[r2SCAN+rVV10] CuMgO2H2F2 (Fdd2): density = 3.87 g/cm³, cohesive energy = 4.27 eV/atom